DFT results

compound & theory & remark & energy change on moving the defect from bulk WSi$_{2}$ to the boundary (negative if energetically favourable) [eV] \\
\hline
diffusion of the Si vacancy along the (211) twin boundary in C11b WSi2 & DFT (PBEsol) & not checked against measurements & -1.02 \\